PBEsol run on In6TaVO8 (Pmm2) (remark: doubtful: the cell and its end members may not have kept one structure) finished: mixing enthalpy with respect to Imm2 In3VO4 and Imm2 In3TaO4 = 5.922 meV per atom